First-principles data

* orthorhombic Mg3MoP4 (space group Pmn2_1, #31), uniaxial [100] strain of +1%, laterally clamped: HSE calculated smallest direct gap 1.484 eV, strain-induced change in total energy 0.606 meV atom⁻¹, uniaxial stress σ (positive in tension) 0.819 GPa